First-principles data

Formula  System  Functional  Remark  Surface-normal component of the infrared intensity per cell [km/mol]
fully passivated Si(100)-2×1 with one NH2 on each dimer atom along one side of the row and one H on each along the other  band of the rock of NH2 bonded to Si (mixed with the Si-N stretch of NH2 bonded to Si; the lower in wavenumber of 2 such; 3 modes per cell) at the reacting site after the step N-H* + MoO2Cl2 → N-MoO2Cl* + HCl, in-plane cell area of 1.2 nm²  r²SCAN+rVV10  not checked against measurements; this method's intensities are noisy on Si and Ge, and weak ones by twofold or more; the product may have lower forms  2.2